First-principles data

Calculations on the (110) zinc-blende AlAs surface (space group No. 216) (slab thickness = 12.2 Å) with r2SCAN meta-GGA yield a mean NN distance of 2.437 Å, a geometric slab thickness excluding atomic radii of 10.47 Å and a minimum atomic pair distance r$_{min}$ of 2.417 Å.
With GGA-PBEsol, we obtain for the (100) InGaSb$_2$ surface (space group No. 31) (slab thickness = 6.7 Å) a mean NN distance of 2.685 Å, a geometric slab thickness excluding atomic radii of 5.103 Å and a minimum atomic pair distance r$_{min}$ of 2.615 Å.
With PBE+D3(BJ), we obtain for a sheet of HgSiCSe (space group R3m) (4 layers) a mean NN distance of 2.071 Å, a thickness d from the bottommost to the topmost atom of 22.34 Å and an average interlayer spacing of 6.348 Å.
Calculations on the (001) surface of IrS2 (space group Pa-3) (11.3 Å film) with GGA-PBEsol yield a mean NN distance of 2.304 Å, a geometric slab thickness excluding atomic radii of 9.883 Å and a minimum atomic pair distance r$_{min}$ of 2.290 Å.
Calculations on the (001) orthorhombic NiSi surface (space group No. 62) (slab thickness = 8.4 Å) with GGA-PBE yield a mean NN distance of 2.283 Å, a geometric slab thickness excluding atomic radii of 7.141 Å and a minimum atomic pair distance r$_{min}$ of 2.259 Å.
With r2SCAN meta-GGA, we obtain for the (11$\bar{2}$0) ScInN$_2$ surface (space group No. 166) (slab thickness = 11.5 Å) a mean NN distance of 2.190 Å, a geometric slab thickness excluding atomic radii of 9.697 Å and a minimum atomic pair distance r$_{min}$ of 2.075 Å.
With GGA-PBEsol, we obtain for the (111) surface of AuCu3-type ScIn3 (space group Pm-3m) (7.7 Å film) a mean NN distance of 3.088 Å, a geometric slab thickness excluding atomic radii of 5.461 Å and a minimum atomic pair distance r$_{min}$ of 3.020 Å.
With GGA-PBEsol, we obtain for the (100) La$_2$GaAlO$_6$ surface (space group No. 87) (slab thickness = 5.4 Å) a mean NN distance of 1.949 Å, a geometric slab thickness excluding atomic radii of 4.709 Å and a minimum atomic pair distance r$_{min}$ of 1.806 Å.
Calculations on the (010) MgZn$_3$O$_4$ surface (space group No. 38) (slab thickness = 11.9 Å) with GGA-PBE yield a mean NN distance of 1.931 Å, a geometric slab thickness excluding atomic radii of 10.90 Å and a minimum atomic pair distance r$_{min}$ of 1.867 Å.
Calculations on a film with its surfaces parallel to the (111) planes of PtNi$_3$ (thickness ≈ 8 Å, Fe substituted for the outermost Pt) with GGA-PBE yield a mean NN distance of 2.499 Å, a thickness d from the bottommost to the topmost atom of 6.173 Å and a substituent–host nearest-neighbor distance in the film of 2.486 Å.
Calculations on the (110) surface of PbLi2Sn (space group Fm-3m) (9.9 Å film) with GGA-PBE yield a mean NN distance of 3.002 Å, a geometric slab thickness excluding atomic radii of 7.743 Å and a minimum atomic pair distance r$_{min}$ of 2.949 Å.
With GGA-PBE, we obtain for the (100) Na$_3$AsSe$_4$ surface (space group No. 114) (slab thickness = 11.1 Å) a mean NN distance of 2.598 Å, a geometric slab thickness excluding atomic radii of 10.42 Å and a minimum atomic pair distance r$_{min}$ of 2.334 Å.